First-principles data

Within DFT (LDA), a (001) slab of Y2Se3 in Fddd, orthorhombic (12.1 Å thin film) is found to have an ionization energy of 5.4 eV.
Within HISS, a vanadium dopant on a Ge site in Ge2As2Te5 in P-3m1, trigonal (site fraction 1/8) is found to have a computed widest gap near the Fermi level of 0.598 eV, a computed gap between filled and empty levels of 0.598 eV, a net spin moment of the cell of 3 μB and a largest spin moment on one atom of 2.783 μB.
Within PET-OMAD-S (machine-learned potential), Pt2CuIn4 in R-3m, rhombohedral is found to have a lowest optical phonon at the zone centre (negative if imaginary) of 55.28 cm⁻¹.
Within HSEsol, a (010) slab of RbAgHgSe2 in C2/m, monoclinic (4.4 Å thin film) is found to have an ionization energy of 5.6 eV.
A film with its surfaces parallel to the (001) planes of Ti2Co (film thickness ~10 Å, {100}-oriented with respect to the parent cubic axes) was studied in WC, where its density of states within about 0.2 eV of the Fermi level equals 1.383 states/eV per atom and its largest spin moment on one atom equals 0.000 μB.
Within PBEsol+SOC, spinel Mg2VO4 is found to have a density of states within about 0.4 eV of the Fermi level of 0.369 states/eV per atom, a largest spin moment on one atom of 0.957 μB and a largest orbital moment on one atom, in size of 0.024 μB.
The (110) surface of Ag2SiAs2 in I-42d (14.4 Å film) was studied in sX-LDA, where its computed smallest direct gap equals 1.356 eV.
Within PET-OMAD-S (machine-learned potential), ScAl2Si2 in P-3m1, trigonal is found to have an elastic constant C44 of 56.96 GPa, a Poisson's ratio (Hill average) of 0.286, a longitudinal speed of sound in a polycrystal of 6.998 km/s, a transverse speed of sound in a polycrystal of 3.829 km/s and an elastic Debye temperature of 484.3 K.
orthorhombic perovskite MgTiO3 in Pnma, orthorhombic was studied in DFT-r2SCAN, where its hole mass (harmonic mean over directions) equals 0.744 m_e.
HgZn5Se3Te3 in P3m1, trigonal was studied in BEEF-vdW, where its computed widest gap near the Fermi level equals 0.312 eV and its computed gap between filled and empty levels equals 0.312 eV.
Within HSE06+D3, LaH2Br in C2/m, monoclinic is found to have a computed band gap of 3.2 eV.
Within DFT-PBEsol, a (100) slab of PdAg4Sn in C2/m, monoclinic (8.6 Å thin film) is found to have a surface energy of 1.0 J/m².